{"formula": "silicon-I", "case": "carbon–fluorine complex (C_i–F_i), N↑ − N↓ equivalent to 1 μB at q = 0 and 0 μB at q = -1", "xc": "HISS", "remark": "such values missed their lab check", "E_rel (q = 0, from the q = -1 geometry) [eV]": 0.14, "HR factor, q = 0, starting at the q = -1 geometry": 3.6, "effective phonon energy ħΩ in charge state 0, along the 0/-1 configuration coordinate [meV]": 38, "E_rel (q = -1, from the q = 0 geometry) [eV]": 0.14, "HR factor, q = -1, starting at the q = 0 geometry": 3.4, "effective phonon energy ħΩ in charge state -1, along the 0/-1 configuration coordinate [meV]": 41}
{"formula": "A-lanthanum oxide", "case": "tin dopant on a lanthanum site (SnLa), spin magnetic moments of 0 and 1 μB in charge states -1 and -2, respectively, metastable in charge state -1", "xc": "HISS", "remark": "one charge is never the lowest (negative U); from an extrapolated curve; such values missed their lab check", "E_rel (q = -2, from the q = -1 geometry) [eV]": 1.55}
{"formula": "monoclinic hafnium oxide", "sg": "P2_1/c, No. 14", "case": "barium–tantalum complex (BaHf–TaHf), N↑ − N↓ equivalent to 0 μB at q = +1 and 1 μB at q = 0", "xc": "HISS", "remark": "a lower electronic state was found; one charge is never the lowest (negative U); such values missed their lab check", "E_rel (q = +1, from the q = 0 geometry) [eV]": 2.79, "HR factor, q = +1, starting at the q = 0 geometry": 52, "effective phonon energy ħΩ in charge state +1, along the +1/0 configuration coordinate [meV]": 52, "E_rel (q = 0, from the q = +1 geometry) [eV]": 4.41, "HR factor, q = 0, starting at the q = +1 geometry": 130, "effective phonon energy ħΩ in charge state 0, along the +1/0 configuration coordinate [meV]": 33}
{"formula": "rhombohedral perovskite lanthanum aluminate", "case": "nickel dopant on an aluminum site (NiAl), N↑ − N↓ equivalent to 1 μB at q = 0 and 2 μB at q = -1", "xc": "r²SCAN", "remark": "such values missed their lab check", "E_rel (q = 0, from the q = -1 geometry) [eV]": 0.97, "HR factor, q = 0, starting at the q = -1 geometry": 21, "effective phonon energy ħΩ in charge state 0, along the 0/-1 configuration coordinate [meV]": 39, "E_rel (q = -1, from the q = 0 geometry) [eV]": 1.13, "HR factor, q = -1, starting at the q = 0 geometry": 24, "effective phonon energy ħΩ in charge state -1, along the 0/-1 configuration coordinate [meV]": 41}